At the ωB97M-V/SMD//B3LYP-D4 level, the first transition state encountered when aqueous F⁻ breaks the Ge-Sn bond of Ge(OH)₃-SnH₃ (a cluster representing GeSn) (3 further explicit waters, etchant at 1 mol/L, associative path; at this point: Ge-F forms) shows a Wiberg bond index (WBI) for the Ge-Sn bond to the departing group of 0.87, an IAO atomic charge at the Ge centre of 1.25 e, an IAO-derived partial atomic charge on the Sn being displaced of 0.58 e and a WBI(Ge–F, forming) of 0.16.